Computed values

Q: What does r²SCAN give for the MgCo$_6$Ge$_6$ (11$\bar{2}$2) surface [No. 191] (no spin)?
A: The electron work function is 4.3 eV.

Task: estimate the r²SCAN result for the (100) surface of CaPtSi [P21/c].
Answer: electron work function 2.8 eV

Task: estimate the r²SCAN result for the Sc$_3$Si$_5$ (10$\bar{1}$0) surface [No. 189].
Answer: electron work function 4.4 eV

Task: estimate the PBEsol result for the (111) surface of ZrAuGa2 [P4/mmm].
Answer: electron work function 4.3 eV

Task: estimate the r²SCAN result for the Pd$_5$Pt$_5$In$_2$ (10$\bar{1}$) surface [No. 12].
Answer: electron work function 4.7 eV

Q: What does r²SCAN give for the Y$_3$PtAg$_2$ (10$\bar{1}$2) surface [No. 164]?
A: The electron work function is 3.3 eV.

Q: What does r²SCAN give for the Mg$_4$Ag$_2$Ga$_5$ (101) surface [No. 10]?
A: The electron work function is 4.2 eV.

Q: What does PBEsol give for the (112) surface of Hf4NiGa [P4/mcc] (no spin)?
A: The electron work function is 3.9 eV.

Task: estimate the r²SCAN result for the Ta$_2$Ir$_3$B$_5$ (010) surface [No. 44].
Answer: electron work function 4.9 eV

Q: What does r²SCAN give for the SrCu$_7$O$_{12}$ (100) surface [No. 204]?
A: The electron work function is 6.0 eV.

Task: estimate the r²SCAN result for the CaNiGa$_4$ (021) surface [No. 63] (no spin).
Answer: electron work function 3.5 eV

Task: estimate the r²SCAN result for the Y$_2$Ni$_2$In (041) surface [No. 65] (no spin).
Answer: electron work function 3.6 eV

Task: estimate the r²SCAN result for the (150) surface of CePtSi2 [Cmcm].
Answer: electron work function 3.9 eV

Task: estimate the PBEsol result for the ordered TiGe$_{0.75}$Si$_{0.25}$ (100) surface [No. 11].
Answer: electron work function 4.1 eV

Q: What does r²SCAN give for the Ni$_4$Au$_2$Si$_7$ (40$\bar{1}$) surface [No. 12] (no spin)?
A: The electron work function is 4.8 eV.

Task: estimate the r²SCAN result for the SrCu$_2$As$_2$ (105) surface [No. 139].
Answer: electron work function 3.5 eV

Q: What does r²SCAN give for the Sc$_5$Sb$_4$Se (010) surface [No. 71]?
A: The electron work function is 3.9 eV.

Q: What does r2SCAN+rVV10 give for the (20-21) surface of YCu2Ga3 [P6/mmm]?
A: The electron work function is 4.1 eV.

Q: What does r²SCAN give for the (111) surface of HgPb3 [P4/mmm]?
A: The electron work function is 4.0 eV.

Task: estimate the PBEsol result for the (10-12) surface of ZrN [P63/mmc].
Answer: electron work function 3.7 eV
Experiment gives ZrN (Fm-3m) a work function of 3.9 eV.

Q: What does r²SCAN give for the B2 ruthenium aluminide (310) surface [No. 221]?
A: The electron work function is 4.2 eV.

Task: estimate the r2SCAN+rVV10 result for the Bi$_5$Zr$_2$O$_{12}$ (10$\bar{1}$) surface [No. 12].
Answer: electron work function 5.1 eV

Task: estimate the r2SCAN+rVV10 result for the La$_3$Ni$_4$Al$_7$ (100) surface [No. 12] (no spin).
Answer: electron work function 3.1 eV

Task: estimate the r²SCAN result for the CaRh$_2$Sn (331) surface [No. 225].
Answer: electron work function 3.3 eV

Task: estimate the r²SCAN result for the (11-21) surface of Nb2AlB6 [P6/mmm].
Answer: electron work function 4.5 eV

Q: What does r²SCAN give for the Ca$_3$Cu$_4$Sn$_4$ (011) surface [No. 71]?
A: The electron work function is 3.8 eV.

Q: What does r²SCAN give for the PrNiBi$_2$ (102) surface [No. 129] (no spin)?
A: The electron work function is 4.1 eV.

Q: What does r²SCAN give for the (20-1) surface of Ti6BN3 [P21/m]?
A: The electron work function is 4.3 eV.

Task: estimate the r²SCAN result for the Fe$_8$Ni (110) surface [No. 12].
Answer: electron work function 4.0 eV

Task: estimate the r²SCAN result for the ZrMoGe (210) surface [No. 62].
Answer: electron work function 4.3 eV

Task: estimate the r²SCAN result for the MgNb$_5$B$_2$ (001) surface [No. 140].
Answer: electron work function 3.7 eV

Task: estimate the r²SCAN result for the TaRuPd$_2$ (111) surface [No. 123].
Answer: electron work function 5.0 eV